DFT results

ordered Hf0.5Zr0.5O2 [Pc], tantalum on the hafnium site, total magnetic moment 0 μB for q = +1 and 1 μB for q = 0; HSE06 (remark: the host also self-traps holes; such energies were too low in their lab check); vertical PL energy, valence band hole captured by the defect at q = 0: 3.73 eV; vertical optical transition energy for hole ionization at q = +1: 5.50 eV
wurtzite AlN [P63mc], Si on Al's site next to a vacancy of N, net spin 0 μB at charge 0 and 1 μB at charge -1; HISS (remark: such values missed their lab check); Eem for electron capture at q = 0 (vertical, if radiative): 0.42 eV; vertical absorption energy for exciting an electron from the defect at charge -1 to the conduction band: 2.16 eV; vertical PL energy, valence band hole captured by the defect at q = -1: 4.45 eV; vertical optical transition energy for hole ionization at q = 0: 6.20 eV
GaAs, tantalum on the gallium site, total magnetic moment 0 μB for q = +2 and 1 μB for q = +1; DD-r²SCAN (remark: such values missed their lab check); Eem for electron capture at q = +2 (vertical, if radiative): 1.08 eV; vertical absorption energy for exciting an electron from the defect at charge +1 to the conduction band: 1.30 eV; vertical optical transition energy for hole ionization at q = +2: 0.27 eV
C-type Y2O3, zinc on the yttrium site, Y site with O coordination number 6 and average bond distance 2.28 Å, supercell moment 2 μB for charge +1, 1 μB for charge 0; HISS (remark: the same atoms are lower as another defect; such values missed their lab check); Eem for electron capture at q = +1 (vertical, if radiative): 3.65 eV; vertical absorption energy for exciting an electron from the defect at charge 0 to the conduction band: 6.31 eV